DFT results

r2SCAN+rVV10 run on CuC₄NH₃I in No. 2 finished: volume per atom = 12.6 A^3/atom